DFT results

(10-10) Ba2Cu6P3 surface in P-62m, 13.3 Å thin film by r2SCAN -> E_vac − E_F 2.45 eV
CdZn3S3Se in Pma2, neutral vacancy on the Zn sublattice (VZn) (next to 2 S and 2 Se), relative to the pure elements, supercell of 32 atoms by r2SCAN -> E_form 4.11 eV
Co2Hf3Ge4 in C2/m by PET-OMat-S (machine-learned potential) (remark: without LO-TO splitting) -> highest phonon wavenumber at q = 0 (without LO–TO splitting) 306 cm-1
Ba3HfTi2O9 in P-3m1, neutral vacancy on the Ba sublattice (VBa) (site 2 of 2), relative to the pure elements, supercell of 30 atoms by PBEsol -> E_form 9.05 eV
Na2BaMgP2O8 in P-3, S substituting for O (SO) (5-fold site), substituted fraction x = 1/24 by LDA -> calculated largest energy gap near the Fermi level 4.244 eV, calculated highest occupied to lowest unoccupied eigenvalue gap 4.244 eV
(100) Pb2SnS3 surface in Immm, 4.1 Å thin film by LDA -> calculated direct gap E_g,dir 1.695 eV
HfSn3S4Se4 in P3m1, neutral vacancy on the S sublattice (VS) (site 1 of 4), relative to the pure elements, supercell of 36 atoms by PET-OMat-S+D3(BJ) (machine-learned potential) -> E_form 3.89 eV
AlNbO4 in P21212, neutral vacancy on the O sublattice (VO) (next to 1 Al and 2 Nb), relative to the pure elements, supercell of 24 atoms by rSCAN (remark: doubtful: it includes the strain energy of another functional's geometry) -> E_form 6.29 eV